Computed values

| compound | symmetry | case | method | remark | result |
|---|---|---|---|---|---|
| Cl-substitutional P in freestanding ML BiOCl | - | - | r2SCAN+rVV10 | a further charge may be stable | most stable charge with Fermi level in mid gap 2 e |
| α-Al2O3 | R-3c | Ta on Al's site, charge -1, spin 3/2, about C3 symmetry, nucleus: Al with 6 O at 1.79 to 2.01 Å, 3.24 Å from the atom with the most spin, mean of 3 alike | DD-PBE0 on HSE06 geometries | - | quadrupole coupling eQVzz/h of ²⁷Al -5.25 MHz; net spin on the atom (in its Voronoi cell) 0.007 electrons |
| N₂H₄(ads) → NH₂NH(ads) + H(ads) on Ru(0001) with 1.3 nm⁻² of preadsorbed 2,3-dimethylbutadiene | - | 1.59 nm² cell, dmbd: 2,3-dimethylbutadiene | harmonic transition-state theory on r2SCAN+rVV10//rev-vdW-DF2 | the same calculation in rev-vdW-DF2 missed its lab check on clean surfaces' barriers | log10 of the forward rate constant in s⁻¹ (200 °C) 5.7; log10 of the forward rate constant in s⁻¹ (300 °C) 7.0; log10 of the forward rate constant in s⁻¹ (400 °C) 8.0; log10 of the backward rate constant in s⁻¹ (300 °C, per site at unit coverages) -0.4 |
| cubic GaAs | F4̄3m | V_Ga at the perfect screw dislocation core, Burgers vector 1/2⟨110⟩, line along ⟨110⟩, core structure: glide set, reconstructed with a double period, one defect per 16.0 Å of line | r2SCAN | this method missed its lab check in Si; may include the metastable core's own relaxation | binding energy to the dislocation (positive if they attract, Fermi level 0.14 eV above the valence band) 2.03 eV; binding energy to the dislocation (positive if they attract, Fermi level 0.79 eV above the valence band) 1.17 eV |